Calculated properties

With v2-sregTM, we obtain for Cu₂S₄SnZn (P4̄2m) (-1.2% biaxial strain in the (001) plane) a calculated minimum direct band gap of 0.206 eV.